r²SCAN run on rhombohedral BaCaPdAu (R3m, #160) finished: DOS at EF = 0.44 per eV per atom
r²SCAN run on hexagonal Mg6NiIn2 (P-62m, #189) finished: DOS at EF = 0.38 per eV per atom
r²SCAN run on orthorhombic La2CoAu (Amm2, #38) finished: optical absorption per unit volume of a small spherical particle in water between 400 and 700 nm = 20 μm²/μm³, optical absorption per unit volume of a small spherical particle in water between 700 and 1350 nm = 5.3 μm²/μm³
r2SCAN+rVV10 run on tetragonal BaSrGa (I4mm, #107) finished: absorptive part of the interband relative permittivity at 0.5 eV = 40, absorptive part of the interband relative permittivity at 0.75 eV = 41, absorptive part of the interband relative permittivity at 1 eV = 28, absorptive part of the interband relative permittivity at 1.25 eV = 20, absorptive part of the interband relative permittivity at 1.5 eV = 16, absorptive part of the interband relative permittivity at 2 eV = 10
r2SCAN+rVV10 run on monoclinic CsK2CeCl8 (P2/m, #10) finished: nearest-neighbour bond length d(Ce–Cl) = 2.61 Å, closest Cl–Cl contact distance = 2.74 Å, nearest-neighbour bond length d(K–Cl) = 3.05 Å, nearest-neighbour bond length d(Cs–Cl) = 3.55 Å
r²SCAN run on Sr8Mn2FeN8 (C2/m) finished: current spin polarisation P = 100 %
r²SCAN run on orthorhombic V2FePd5 (Pbam, #55) finished: nearest-neighbour bond length d(Fe–Pd) = 2.67 Å, nearest-neighbour bond length d(V–Pd) = 2.67 Å, closest Pd–Pd contact distance = 2.72 Å
r²SCAN run on monoclinic CsReOF6 (P21/c, #14) finished: electron DOS mass mde = 33 m_e, effective density of states for electrons at T = 300 K = 4.7e+21 cm⁻³, energy separation to the next conduction band = 0.00 eV, density of states effective mass of holes = 48 m_e, valence band effective density of states Nv at 300 K = 8.5e+21 cm⁻³, VB1–VB2 splitting = 0.00 eV
r²SCAN run on SrPt(SO4)2 (C2/m) finished: nearest-neighbour bond length d(S–O) = 1.44 Å, nearest-neighbour bond length d(Pt–O) = 2.02 Å, nearest-neighbour bond length d(Sr–O) = 2.54 Å
r2SCAN+rVV10 run on orthorhombic Sc(SH)S (Cmc21, #36) finished: formation enthalpy = -1.42 eV/atom
r²SCAN run on orthorhombic Sr2AgNpS5 (Cmc21, #36) finished: me* = 5.90 m_e
r²SCAN run on orthorhombic Pt2RhAl (Fmmm, #69) finished: shear modulus μ = 64.2 GPa, Young modulus = 177 GPa, Poisson's ratio = 0.38, density = 15 g/cm3, incompressibility K = 237 GPa, universal elastic anisotropy (AU) = 1.7